Simulation summary

Formula, Symmetry, Case, Theory, Remark, Result
ScPb2TaO6, Amm2, "point defect In_Pb, 1 in 6", PBE, doubtful, net spin moment of the cell 1 μB
rock-salt ZrN, Fm-3m, "(001) surface, 18.2 Å film", PBEsol, -, surface energy 1.59 J/m²
SrNi2Ge2, I4/mmm, "(100) facet, 8.4 Å film", PBE, -, surface energy 0.97 J/m²
CrVS4, P-6m2, "point defect Vac_S^{0} (next to 3 V), 24-atom cell", PBE+D3(BJ), -, mean outward shift of the defect site's first shell of neighbours 0.169 Å; largest shift of a host atom 0.426 Å
PbSnS2, P21/m, "two-dimensional crystal, 1 layer", rev-vdW-DF2, -, cleavage energy 0.48 J/m²
Sc2YGaN4, Pmmm, "point defect Si_N (next to 2 Ga, 2 Sc and 2 Y), 1 in 16", PBEsol, doubtful, net spin moment of the cell 0.343 μB; largest spin moment on one atom 0.032 μB
SbTaS2Se2, P-6m2, "point defect Sb_Se^{0}, 24-atom cell, from the pure elements", LDA, doubtful: it includes the strain energy of another functional's geometry, formation energy 1.00 eV
Ta2NbCN2, Amm2, -, MACE-MPA-0 (machine-learned potential), -, lowest optical phonon at the zone centre (negative if imaginary) 111.2 cm⁻¹
Zr3NbMo2N6, Cm, -, optB88-vdW, -, formation energy -1.23 eV per atom
TiNiSi2, Pmn21, -, vdW-DF2, -, density of states within about 0.2 eV of the Fermi level 0.374 states/eV per atom
SnZnSe2, R3m, "two-dimensional crystal, 2 layers", r2SCAN+D3(BJ), doubtful, ionization energy 6.45 eV
MgCuClBr3, Cm, -, LDA, -, density of states within about 0.2 eV of the Fermi level 0.811 states/eV per atom; largest spin moment on one atom 0.000 μB